First-principles data

* La₄Mg [R3̄m]: r2SCAN meta-GGA plasma energy 3.14 eV, v_F,rms 2.92 ×10⁵ m/s, ρλ 16.3 ×10⁻¹⁶ Ω m², min. plasma freq. 3.06 eV, largest principal plasma frequency 3.30 eV, resistivity–mean free path product along the best axis 15.8 ×10⁻¹⁶ Ω m²
* PdGa₂Al [Cmcm]: r2SCAN meta-GGA plasma energy 5.81 eV, v_F,rms 9.75 ×10⁵ m/s, ρλ 14.7 ×10⁻¹⁶ Ω m², min. plasma freq. 5.16 eV, largest principal plasma frequency 6.65 eV, resistivity–mean free path product along the best axis 11.2 ×10⁻¹⁶ Ω m²
* RhAu₂Zn₆ [C2/m]: r2SCAN meta-GGA plasma energy 5.80 eV, v_F,rms 8.95 ×10⁵ m/s, ρλ 13.7 ×10⁻¹⁶ Ω m², min. plasma freq. 5.20 eV, largest principal plasma frequency 6.29 eV, resistivity–mean free path product along the best axis 11.8 ×10⁻¹⁶ Ω m²
* B11 ZrAg [P4/nmm]: r2SCAN meta-GGA plasma energy 4.49 eV, v_F,rms 5.33 ×10⁵ m/s, ρλ 13.4 ×10⁻¹⁶ Ω m², min. plasma freq. 4.23 eV, largest principal plasma frequency 4.62 eV, resistivity–mean free path product along the best axis 12.3 ×10⁻¹⁶ Ω m²
* Sc3Pd3In2Sn [Amm2]: r2SCAN meta-GGA plasma energy 3.05 eV, v_F,rms 3.82 ×10⁵ m/s, ρλ 21.7 ×10⁻¹⁶ Ω m², min. plasma freq. 1.84 eV, largest principal plasma frequency 4.49 eV, resistivity–mean free path product along the best axis 10.6 ×10⁻¹⁶ Ω m²
* HfTi₂TaN₄ [P2/m]: r2SCAN meta-GGA plasma energy 7.62 eV, v_F,rms 7.51 ×10⁵ m/s, ρλ 6.63 ×10⁻¹⁶ Ω m², min. plasma freq. 7.21 eV, largest principal plasma frequency 7.85 eV, resistivity–mean free path product along the best axis 6.24 ×10⁻¹⁶ Ω m²
* ScMnIn5 [P4/mmm]: r2SCAN meta-GGA plasma energy 3.89 eV, v_F,rms 5.61 ×10⁵ m/s, ρλ 19.3 ×10⁻¹⁶ Ω m²
* CaCu₂AgAl₂ [Cmmm]: r2SCAN meta-GGA plasma energy 5.31 eV, v_F,rms 8.81 ×10⁵ m/s, ρλ 16.2 ×10⁻¹⁶ Ω m², min. plasma freq. 3.83 eV, largest principal plasma frequency 6.52 eV, resistivity–mean free path product along the best axis 11.6 ×10⁻¹⁶ Ω m²
* MnPd₂Pt₉ [P4/mmm]: r2SCAN meta-GGA plasma energy 5.60 eV, v_F,rms 3.72 ×10⁵ m/s, ρλ 7.03 ×10⁻¹⁶ Ω m², min. plasma freq. 4.98 eV, largest principal plasma frequency 5.89 eV, resistivity–mean free path product along the best axis 6.47 ×10⁻¹⁶ Ω m²
* face-centered cubic protactinium: r2SCAN meta-GGA plasma energy 8.44 eV, v_F,rms 6.69 ×10⁵ m/s, ρλ 4.78 ×10⁻¹⁶ Ω m²
* CoIrGaAl [F4̄3m]: r2SCAN meta-GGA plasma energy 4.58 eV, v_F,rms 6.66 ×10⁵ m/s, ρλ 16.3 ×10⁻¹⁶ Ω m²
* V₅Ru₆Zn [Cmmm]: r2SCAN meta-GGA plasma energy 3.37 eV, v_F,rms 2.88 ×10⁵ m/s, ρλ 14.0 ×10⁻¹⁶ Ω m², min. plasma freq. 2.92 eV, largest principal plasma frequency 3.74 eV, resistivity–mean free path product along the best axis 11.2 ×10⁻¹⁶ Ω m²
* Fe₂NbTe₃ [P2₁/m]: r2SCAN+rVV10 plasma energy 1.59 eV, v_F,rms 3.34 ×10⁵ m/s, ρλ 71.3 ×10⁻¹⁶ Ω m², min. plasma freq. 0.61 eV, largest principal plasma frequency 2.49 eV, resistivity–mean free path product along the best axis 31.2 ×10⁻¹⁶ Ω m²
* Y₈Si₃Te₃S [R3̄m]: r2SCAN+rVV10 plasma energy 2.35 eV, v_F,rms 3.89 ×10⁵ m/s, ρλ 38.0 ×10⁻¹⁶ Ω m², min. plasma freq. 2.00 eV, largest principal plasma frequency 2.50 eV, resistivity–mean free path product along the best axis 34.0 ×10⁻¹⁶ Ω m²
* BiScS₂ [P3m1]: r2SCAN+rVV10 plasma energy 4.27 eV, v_F,rms 10.6 ×10⁵ m/s, ρλ 28.8 ×10⁻¹⁶ Ω m², min. plasma freq. 0.34 eV, largest principal plasma frequency 5.22 eV, resistivity–mean free path product along the best axis 19.3 ×10⁻¹⁶ Ω m²
* PtCuZn₆ [R3̄m]: r2SCAN meta-GGA plasma energy 8.34 eV, v_F,rms 12.9 ×10⁵ m/s, ρλ 9.21 ×10⁻¹⁶ Ω m², min. plasma freq. 7.93 eV, largest principal plasma frequency 8.54 eV, resistivity–mean free path product along the best axis 8.82 ×10⁻¹⁶ Ω m²
* Sr₂Ag₄In₅ [Fmmm]: r2SCAN meta-GGA plasma energy 4.32 eV, v_F,rms 6.93 ×10⁵ m/s, ρλ 19.6 ×10⁻¹⁶ Ω m², min. plasma freq. 4.06 eV, largest principal plasma frequency 4.56 eV, resistivity–mean free path product along the best axis 18.5 ×10⁻¹⁶ Ω m²
* ScMg₃Pd₂ [Fd3̄m]: r2SCAN meta-GGA plasma energy 3.51 eV, v_F,rms 3.71 ×10⁵ m/s, ρλ 17.4 ×10⁻¹⁶ Ω m²
* Cr₂As₃ [C2/m]: r2SCAN meta-GGA plasma energy 2.05 eV, v_F,rms 3.52 ×10⁵ m/s, ρλ 43.9 ×10⁻¹⁶ Ω m², min. plasma freq. 1.02 eV, largest principal plasma frequency 2.84 eV, resistivity–mean free path product along the best axis 24.4 ×10⁻¹⁶ Ω m²
* VNiCuZn [P4mm]: r2SCAN meta-GGA plasma energy 4.06 eV, v_F,rms 3.52 ×10⁵ m/s, ρλ 11.6 ×10⁻¹⁶ Ω m², min. plasma freq. 3.63 eV, largest principal plasma frequency 4.26 eV, resistivity–mean free path product along the best axis 11.1 ×10⁻¹⁶ Ω m²
* Cu₂AgZn₂ [C2/m]: r2SCAN meta-GGA plasma energy 8.90 eV, v_F,rms 13.1 ×10⁵ m/s, ρλ 8.29 ×10⁻¹⁶ Ω m², min. plasma freq. 7.97 eV, largest principal plasma frequency 9.60 eV, resistivity–mean free path product along the best axis 7.37 ×10⁻¹⁶ Ω m²
* Co₄NiRhIr₂ [P4/mmm]: r2SCAN meta-GGA plasma energy 5.85 eV, v_F,rms 4.66 ×10⁵ m/s, ρλ 7.78 ×10⁻¹⁶ Ω m², min. plasma freq. 5.32 eV, largest principal plasma frequency 6.11 eV, resistivity–mean free path product along the best axis 7.17 ×10⁻¹⁶ Ω m²
* LiNi₃Si [Cmcm]: r2SCAN meta-GGA plasma energy 4.54 eV, v_F,rms 3.52 ×10⁵ m/s, ρλ 10.2 ×10⁻¹⁶ Ω m², min. plasma freq. 4.27 eV, largest principal plasma frequency 4.85 eV, resistivity–mean free path product along the best axis 8.47 ×10⁻¹⁶ Ω m²
* Nb₄C₃ [R3m]: r2SCAN meta-GGA plasma energy 2.54 eV, v_F,rms 2.88 ×10⁵ m/s, ρλ 23.6 ×10⁻¹⁶ Ω m², min. plasma freq. 2.24 eV, largest principal plasma frequency 2.67 eV, resistivity–mean free path product along the best axis 20.7 ×10⁻¹⁶ Ω m²
* CaEu₂Al₂Ge₄ [C2/m]: r2SCAN meta-GGA plasma energy 0.94 eV, v_F,rms 2.40 ×10⁵ m/s, ρλ 155 ×10⁻¹⁶ Ω m², min. plasma freq. 0.68 eV, largest principal plasma frequency 1.23 eV, resistivity–mean free path product along the best axis 100 ×10⁻¹⁶ Ω m²
* ScMg₂Zr [P4mm]: r2SCAN meta-GGA plasma energy 3.32 eV, v_F,rms 5.07 ×10⁵ m/s, ρλ 24.4 ×10⁻¹⁶ Ω m², min. plasma freq. 1.95 eV, largest principal plasma frequency 3.82 eV, resistivity–mean free path product along the best axis 18.6 ×10⁻¹⁶ Ω m²
* Pt₃SnBi₂ [Cmcm]: r2SCAN meta-GGA plasma energy 4.81 eV, v_F,rms 6.85 ×10⁵ m/s, ρλ 15.5 ×10⁻¹⁶ Ω m², min. plasma freq. 4.74 eV, largest principal plasma frequency 4.87 eV, resistivity–mean free path product along the best axis 14.9 ×10⁻¹⁶ Ω m²
* La₂CuGaAl₆ [P4mm]: r2SCAN meta-GGA plasma energy 2.87 eV, v_F,rms 4.83 ×10⁵ m/s, ρλ 31.0 ×10⁻¹⁶ Ω m², min. plasma freq. 2.46 eV, largest principal plasma frequency 3.06 eV, resistivity–mean free path product along the best axis 27.9 ×10⁻¹⁶ Ω m²
* Na₃Ag₄F₈ [C2/m]: r2SCAN meta-GGA plasma energy 1.40 eV, v_F,rms 1.31 ×10⁵ m/s, ρλ 44.6 ×10⁻¹⁶ Ω m², min. plasma freq. 0.90 eV, largest principal plasma frequency 1.90 eV, resistivity–mean free path product along the best axis 26.1 ×10⁻¹⁶ Ω m²
* TiFeAl [Cmcm]: r2SCAN meta-GGA plasma energy 3.76 eV, v_F,rms 3.52 ×10⁵ m/s, ρλ 13.4 ×10⁻¹⁶ Ω m², min. plasma freq. 3.40 eV, largest principal plasma frequency 4.13 eV, resistivity–mean free path product along the best axis 10.8 ×10⁻¹⁶ Ω m²
* BaCa₂Au₂ [I4/mmm]: r2SCAN meta-GGA plasma energy 3.36 eV, v_F,rms 4.88 ×10⁵ m/s, ρλ 22.4 ×10⁻¹⁶ Ω m², min. plasma freq. 3.29 eV, largest principal plasma frequency 3.40 eV, resistivity–mean free path product along the best axis 22.0 ×10⁻¹⁶ Ω m²
* DyIr₂Si₂ [I4/mmm]: r2SCAN meta-GGA plasma energy 4.51 eV, v_F,rms 5.80 ×10⁵ m/s, ρλ 16.5 ×10⁻¹⁶ Ω m², min. plasma freq. 3.90 eV, largest principal plasma frequency 5.53 eV, resistivity–mean free path product along the best axis 11.8 ×10⁻¹⁶ Ω m²